Simulation summary

| Compound | Symmetry | System | Method | Remark | Result | experiment |
|---|---|---|---|---|---|---|
| AgCu$_{4}$ | C2/m, #12 | (001) surface, 8.2 Å thin film | r2SCAN | - | average nearest-neighbor distance 2.488 Å; film thickness (nucleus to nucleus) 7.145 Å; shortest nearest-neighbor distance 2.439 Å | - |
| TiTa$_{2}$NbMo$_{4}$ | R$\bar{3}$m, #166 | (11$\bar{2}$0) surface, 11.3 Å thin film | HSE06 | - | calculated band gap E$_{g}$ 0.00 eV | - |
| MgTi$_{2}$Sn | P4/mmm, #123 | - | r2SCAN | - | DOS near E$_{F}$ (about ±0.4 eV) 0.913 states/eV per atom | - |
| CrRh | Cmmm | (100) surface, 8.6 Å film | r2SCAN | - | work function φ 4.77 eV | - |
| Sr$_{2}$CuO$_{3}$ (distrontium cuprate) | Immm, #71 | $\mathrm{Rh_{Sr}}$ center, on 1 of 10 sublattice sites | PBEsol | - | DOS near E$_{F}$ (about ±0.4 eV) 0.274 states/eV per atom; spin polarization P close to the Fermi level -3.49 %; total spin magnetic moment of the cell 0.111 μB; maximum local spin moment 0.079 μB | - |
| O3-cobalt dioxide | - | isolated sheet, 4 layers thick | LDA | - | work function φ 7.95 eV | - |
| Cd$_{5}$Zn$_{2}$Se$_{3}$Te$_{4}$ | R3m, #160 | $\mathrm{Sb_{Se}}$ center (site 2 of 3), on 1 of 9 sublattice sites | r2SCAN | doubtful | total spin magnetic moment of the cell 0.161 μB; maximum local spin moment 0.019 μB | - |
| MgFe$_{6}$P$_{4}$ | P$\bar{6}$m2, #187 | $\mathrm{As_{P}}$ center (6-fold site), on 1 of 12 sublattice sites | vdW-DF-C09 | doubtful: it includes the strain energy of another functional's geometry | substitution energy 1.35 eV | - |
| V$_{4}$MoAl | P4/mmm, #123 | neutral $\mathrm{C_{i}}$ center, vs. pure elements, 24 atoms/cell | PBEsol | - | defect formation enthalpy ΔH$_{f}$ 0.33 eV | - |
| Pd$_{5}$Se$_{4}$ | P2$_{1}$/c, #14 | - | PET-OMAD-S (machine-learned potential) | - | lowest zone-center optical phonon frequency (negative if imaginary) 44.96 1/cm | - |
| Ba3Rh4Sn4 | I-42m | Al substituting for Sn, 1 in 12 | r²SCAN+D3(BJ) | - | DOS near E$_{F}$ (about ±0.4 eV) 0.540 states/eV per atom | - |
| Sr4PbS5 | I4/mmm | O substituting for S (next to 6 Sr), 1 in 25 | r2SCAN | - | lattice parameter a 4.241 Å; unit cell dimension c 30.01 Å; average nearest-neighbor distance at the 6-coordinate dopant site 2.823 Å; lattice volume change on a per-atom basis -1.530 % | - |
| ordered Hg$_{0.5}$Zn$_{0.5}$Se | Cm, #8 | - | PBEsol | - | Hill shear modulus 20.18 GPa; Hill-averaged Young's modulus 54.18 GPa; ν (Hill average) 0.343; polycrystalline longitudinal sound velocity 3.485 km/s; transverse sound velocity v$_{t}$ of the polycrystalline aggregate 1.705 km/s; Debye temperature derived from elastic moduli 194.1 K | - |
| Mg$_{3}$ScPt$_{12}$ | P4/mmm, #123 | - | optB88-vdW | - | DOS near E$_{F}$ (about ±0.4 eV) 0.767 states/eV per atom | - |
| MgHgZn$_{2}$Te$_{4}$ | I$\bar{4}$2m, #121 | - | r2SCAN | - | cell volume per atom 31.4 A^3/atom | - |
| Cu$_{2}$ZnO$_{3}$ | Pmmn, #59 | (100) surface, 7.8 Å thin film | HSE06 | doubtful: it includes the strain energy of another functional's geometry | surface energy 0.58 J m⁻² | - |
| LaCN$_{2}$F | - | slab model of the (110) surface, ~13 Å thick, indexed on the ordered crystal's axes, outermost F replaced by Cl | HSE06 | - | calculated min. direct gap 4.381 eV | - |
| BaTa$_{2}$O$_{6}$ (barium metatantalate) | P4/mmm, #123 | neutral $\mathrm{V_{O}}$ center (4-fold site), 36-site supercell | HSE06 | doubtful: the moment doesn't fit the electron count, so bands are partly filled on this k-mesh | calculated maximum bandgap in the neighbourhood of the Fermi energy 2.135 eV; calculated gap between the highest occupied and lowest unoccupied levels 0.000 eV; total spin magnetic moment of the cell 1 μB; maximum local spin moment 0.073 μB | undoped BaTa2O6 (orthorhombic): band gap 4.1 eV |
| Zr$_{8}$Ga$_{3}$Co | P422, #89 | - | r²SCAN+rVV10 | - | DOS near E$_{F}$ (about ±0.4 eV) 1.149 states/eV per atom; excess enthalpy over a mechanical mixture of I4/mcm Zr$_{2}$Co and I4/mcm Zr$_{2}$Ga 46.00 meV/atom | - |
| Zn5S2SeTe2 | Cm | - | PBEsol | - | bulk modulus B$_{0}$ 62 GPa | - |
| CaHfGeO$_{5}$ | C2/c, #15 | $\mathrm{F_{O}}$ center (site 1 of 3), on 1 of 20 sublattice sites | PBEsol | - | substitution energy 0.85 eV | - |
| FeSn$_{4}$ | P4/mcc, #124 | (101) surface, 8.5 Å thin film | PBEsol | - | surface energy 0.78 J m⁻² | - |
| CaPb$_{2}$Br$_{6}$ | C2/m, #12 | isolated sheet, 2 layers thick | sX-LDA | - | calculated min. direct gap 3.817 eV | - |
| Y$_{8}$S$_{7}$ | I4/mmm, #139 | neutral $\mathrm{V_{Y}}$ center (site 1 of 3), 30-atom host supercell, S-rich regime | r2SCAN | doubtful | defect formation enthalpy ΔH$_{f}$ -2.88 eV | - |
| NiCuIn4 | P4/mmm | (101) surface, 10.7 Å film | r2SCAN | doubtful | DOS near E$_{F}$ (about ±0.2 eV) 0.457 states/eV per atom | - |
| W$_{3}$Ir | Pm$\bar{3}$n, #223 | - | r2SCAN | - | DOS near E$_{F}$ (about ±0.4 eV) 0.919 states/eV per atom; Hill shear modulus 147.3 GPa; Hill-averaged Young's modulus 385.6 GPa; c$_{11}$ 652.7 GPa; c$_{12}$ 178.4 GPa; c$_{44}$ 106.0 GPa | - |
| MgFePO$_{5}$ | P1, #1 | neutral $\mathrm{H_{i}}$ center, 32-site supercell | PBEsol | doubtful: it relaxed to a cell whose proportions differ from the given one's by over 8% | calculated maximum bandgap in the neighbourhood of the Fermi energy 0.412 eV; calculated gap between the highest occupied and lowest unoccupied levels 0.000 eV | - |
| TiNi$_{2}$Si$_{3}$ | I4/mmm, #139 | (101) surface, 7.3 Å thin film | PBEsol | - | DOS near E$_{F}$ (about ±0.2 eV) 0.504 states/eV per atom | - |
| Cd3Zn2S4Te | Imm2 | neutral Te-on-Zn antisite (next to 4 S), 30-atom cell, from the pure elements | HSE06 | doubtful: it includes the strain energy of another functional's geometry | defect formation enthalpy ΔH$_{f}$ 3.55 eV | - |
| Mo2SSeTe2 | Cm | - | r²SCAN+D3(BJ) | - | hole eff. mass (directional harmonic avg.) 1.212 m_e | - |
| Y$_{2}$AuZn$_{7}$ | P$\bar{4}$m2, #115 | neutral $\mathrm{Zn_{Y}}$ center, 30-site supercell | PBEsol | - | DOS near E$_{F}$ (about ±0.4 eV) 0.481 states/eV per atom | - |
| TiRu$_{2}$Ni$_{3}$Al$_{4}$ | - | slab model of the (110) surface, ca. 8 Å thick, outermost aluminum exchanged for silicon | r2SCAN | - | work function φ 4.68 eV | - |